DFT results

Q: What does HSE06@PBE give for the (110) surface of AlN (F-43m) (9.3 Å film)?
A: The electron affinity is 2.6 eV.
In the lab, AlN (wurtzite, P63mc) shows an electron affinity of 1.9 eV (298 K).

Q: What does DFT-r2SCAN give for a 2D sheet of Ga₄TeSeS₂ (remark: doubtful)?
A: The electron affinity is 3.6 eV.

Q: What does DFT-r2SCAN give for the (11-20) surface of Zr2N2S (P63/mmc) (7.1 Å film)?
A: The electron affinity is 3.9 eV.

Task: estimate the DFT-HSE06 result for a 2D sheet of 3R-molybdenum disulfide (R3m, #160) (4-layer) (remark: doubtful).
Answer: electron affinity 4.2 eV
When MoS2 (P63/mmc) is measured, the electron affinity is 4 eV.

Task: estimate the DFT (LDA) result for a neutral S-on-Ga antisite defect in a sheet of gallium(II) sulfide (simulation box of 36 atoms) (remark: doubtful).
Answer: electron affinity 6.0 eV

Q: What does PBE+D3(BJ) give for a 2D sheet of monoclinic MoW₂S₃Se₃ (Cm, #8) (1L nanosheet) (remark: doubtful)?
A: The electron affinity is 3.8 eV.

Task: estimate the DFT-HSE06 result for the (001) surface of anhydrite II (calcium sulfate) (3.5 Å thin film).
Answer: electron affinity 1.6 eV

Q: What does DFT-PBE give for the (110) surface of cubic aluminum antimonide (F4̄3m, #216) (19.8 Å thin film)?
A: The electron affinity is 4.1 eV.
When it is measured, the electron affinity is 3.65 eV (single crystal, (110) face, photoelectric threshold minus gap).

Q: What does HSE06@PBE give for a (010) film of K2Au2GeSe4 (about 10 Å thick (on the ordered crystal's own axes), with Te for the outermost Se)?
A: The electron affinity is 3.6 eV.

Task: estimate the optB88-vdW result for a 2D sheet of monoclinic ZnPTe₃ (C2/m, #12) (1L nanosheet).
Answer: electron affinity 4.5 eV

Q: What does DFT-PBEsol give for the (112̄0) surface of rhombohedral InZnScO₄ (R3m, #160) (5.2 Å thin film)?
A: The electron affinity is 3.6 eV.

Q: What does DFT-HSE06 give for a sheet of Sb2Se3?
A: The electron affinity is 4.7 eV.

Q: What does DFT-PBE give for a 2D sheet of monoclinic tungsten sulfoselenide (C2/m, #12) (1L nanosheet)?
A: The electron affinity is 3.6 eV.

Task: estimate the DFT-HSE06 result for a 2D sheet of rhombohedral BiSnSbTe₄ (R3m, #160) (2-layer) (remark: doubtful).
Answer: electron affinity 4.4 eV

Task: estimate the DFT-r2SCAN result for the (100) surface of tetragonal lithium orthoantimonate (I4/mmm, #139) (10.4 Å thin film).
Answer: electron affinity 3.6 eV

Q: What does HSE06@PBE give for the (100) surface of monoclinic yttrium tantalate (P2₁, #4) (5.1 Å thin film)?
A: The electron affinity is 3.2 eV.

Task: estimate the DFT (LDA) result for the (112̄0) surface of rhombohedral Pb₂PF (R3̄m, #166) (4.2 Å thin film).
Answer: electron affinity 3.3 eV

Q: What does HSE06@PBE give for the (112̄0) surface of trigonal ordered Ga₀.₅Al₀.₅P (P3m1, #156) (11.7 Å thin film)?
A: The electron affinity is 3.8 eV.

Q: What does DFT-PBEsol give for the (11-20) surface of Cu2ZrWO6 (R-3) (5.2 Å film)?
A: The electron affinity is 4.0 eV.

Q: What does HSE06@PBE give for a 2D sheet of monoclinic AgP₂SbSe₆ (C2, #5) (1L nanosheet)?
A: The electron affinity is 3.7 eV.

Task: estimate the r²SCAN+D3(BJ) result for a 2D sheet of hexagonal indium monosulfide (P6₃/mmc, #194) (2-layer).
Answer: electron affinity 4.5 eV

Task: estimate the DFT (LDA) result for the (010) surface of TiO2 (Pnma) (3.7 Å film).
Answer: electron affinity 4.6 eV
In experiments on TiO2 (rutile, P42/mnm), the electron affinity is 3.9 eV (approximate).

Q: What does DFT-HSE06 give for the (100) surface of GaAl2PAs2 (Imm2) (8.0 Å film)?
A: The electron affinity is 3.9 eV.

Q: What does DFT-PBEsol give for a neutral S-site vacancy (next to 2 Sn and 1 Zr) in a sheet of Sn₂ZrS₆ (simulation box of 27 atoms)?
A: The electron affinity is 5.4 eV.